{"formula": "InTe", "sg": "R3m", "experiment": "InTe (tetragonal, I4/mcm): density 6.29 g/cm³", "xc": "PBE+D3(BJ)", "lattice constant a [Å]": 4.326, "lattice constant c [Å]": 26.04, "density [g/cm³]": 5.721, "mean distance to the nearest neighbour [Å]": 2.825, "mean spacing of the layers [Å]": 8.681}
{"formula": "D022 VAl3 (100) surface", "sg": "I4/mmm", "case": "7.5 Å thin film", "xc": "vdW-DF", "net magnetic moment [μB per atom]": 0.1}
{"formula": "InGa2As3 (100) surface", "sg": "I-4m2", "case": "6.2 Å thin film", "xc": "r²SCAN", "surface energy [J/m²]": 0.7}
{"formula": "CuPt-ordered Ga2PAs", "sg": "R3m", "case": "(11-20) surface, 8.0 Å film", "experiment": "GaP0.5As0.5 (alloy, F-43m): smallest direct gap 2.04 eV (polycrystal, 1e+17 carriers per cm³, 300 K, electroreflectance)", "xc": "HSE06@PBE", "calculated smallest direct gap [eV]": 2.177}
{"formula": "NiSi", "case": "(100) film, about 8 Å thick", "xc": "LDA", "work function [eV]": 4.9}
{"formula": "Ba2ZrTiO6", "sg": "P4/mmm", "xc": "PBEsol", "lattice constant a [Å]": 5.764, "lattice constant c [Å]": 4.112, "density [g/cm³]": 6.196, "mean distance to the nearest neighbour [Å]": 2.180, "mean distance from Ba to its 12 nearest neighbours [Å]": 2.891}
{"formula": "Sn2PtS3Se3", "sg": "Cm", "case": "sheet, 2 layers", "xc": "r²SCAN", "remark": "doubtful", "mean electron effective mass [electron masses]": 1.79}
{"formula": "BiSbSe2Te", "sg": "C2/m", "case": "sheet, 2 layers", "experiment": "bulk BiSbSe2Te (phase not stated): band gap 0.3 eV (single crystal, approximate, bulk gap of topological insulator)", "xc": "PBE0@PBE", "calculated band gap [eV]": 1.4}
{"formula": "As2Sb2SeTeS4", "case": "sheet", "xc": "PBEsol", "mean distance to the nearest neighbour [Å]": 2.509, "height between the outermost atoms [Å]": 7.094, "lattice constant a [Å]": 3.797, "lattice constant b [Å]": 6.657, "mean distance from Te to its 3 nearest neighbours [Å]": 2.974, "mean distance from S to its 3 nearest neighbours [Å]": 2.625}
{"formula": "Au2O3", "sg": "Fdd2", "case": "Cl_O center (2-fold site), 1 of 18 replaced", "xc": "PBEsol", "lattice constant a [Å]": 10.49, "lattice constant b [Å]": 12.88, "lattice constant c [Å]": 4.022, "mean distance from the doped site to its 2 nearest neighbours [Å]": 2.300, "change in volume per atom [%]": 3.232}
{"formula": "Al5CuNi4", "sg": "C2/m", "xc": "SevenNet-0 (machine-learned potential)", "shear modulus (Hill average) [GPa]": 44.50, "Young's modulus (Hill average) [GPa]": 120.2, "highest zone-centre vibration of the computed cell [cm⁻¹]": 369.7, "energy of mixing from AlCu and AlNi in the C2/m structure [meV/atom]": -40.97, "Poisson's ratio (Hill average)": 0.350, "longitudinal speed of sound in a polycrystal [km/s]": 5.965}
{"formula": "BN", "case": "(10-10) film, ~9 Å thick, outermost B replaced by In", "xc": "PBE0@PBE", "remark": "doubtful: the step to a band edge, which was taken from another method's bands, may not hold here", "electron affinity [eV]": 4.3}
{"formula": "Ca4SiGe (101) surface", "sg": "P4/mmm", "case": "12.3 Å thin film", "xc": "PBEsol", "ionization potential [eV]": 2.9}
{"formula": "Y3Ti3Al2C2", "sg": "P4mm", "case": "Ti_i^0 center, 30-atom supercell, elemental reference states", "xc": "vdW-DF", "remark": "doubtful: it includes the strain energy of another functional's geometry", "formation energy [eV]": 1.2}
{"formula": "BaMgSi", "sg": "P4/nmm", "xc": "WC", "density of states within about 0.2 eV of the Fermi level [states/eV per atom]": 0.129}
{"formula": "WSiC2", "sg": "P3m1", "case": "neutral C-on-W antisite (site 2 of 2), under -0.5% of biaxial strain in the (0001) plane (on the ordered crystal's own axes), 32-atom cell", "xc": "PBEsol", "mean outward shift of the defect site's first shell of neighbours [Å]": -0.428, "largest shift of a host atom [Å]": 0.576}
{"formula": "CoAgAs2 (11-20) surface", "sg": "P-3m1", "case": "3.8 Å thin film", "xc": "LDA", "work function [eV]": 4.8}
{"formula": "Ni3SnPbS2", "sg": "R-3m", "xc": "RPBE", "volume [Å³ per atom]": 19}
{"formula": "Ti4Mo2AlSn", "sg": "R-3m", "case": "Ti_Sn^0 center, 32-atom supercell, elemental reference states", "xc": "PBE", "formation energy [eV]": 1.2}
{"formula": "TaW", "case": "(100) film, about 11 Å thick", "xc": "rev-vdW-DF2", "work function [eV]": 4.3}
{"formula": "Ba4Sr", "sg": "I4/m", "xc": "PBE", "elastic constant C33 [GPa]": 31.99, "elastic constant C44 [GPa]": 16.69, "Poisson's ratio (Hill average)": 0.195, "longitudinal speed of sound in a polycrystal [km/s]": 3.093, "transverse speed of sound in a polycrystal [km/s]": 1.903, "elastic Debye temperature [K]": 163.9}
{"formula": "MnNbO4", "sg": "Cmmm", "case": "W substituting for Nb, 1 in 6", "xc": "PBEsol", "lattice constant a [Å]": 6.458, "lattice constant b [Å]": 6.866, "lattice constant c [Å]": 2.963, "mean distance from the doped site to its 6 nearest neighbours [Å]": 1.937, "change in volume per atom [%]": -0.288}
{"formula": "Al2Si2O7", "sg": "C2/c", "case": "(001) surface, 4.4 Å film", "xc": "PBE", "remark": "doubtful: it includes the strain energy of another functional's geometry", "surface energy [J/m²]": 1.4}
{"formula": "WMoSSe3", "sg": "P3m1", "case": "S_W^0 center, supercell of 24 atoms", "xc": "vdW-DF-C09", "largest spin moment on one atom [μB]": 0.000}